* YAlCO (P6$_3$mc, no. 186): OFR2 hole eff. mass (directional harmonic avg.) 0.625 mₑ, 50th-percentile optical transition energy 5.362 eV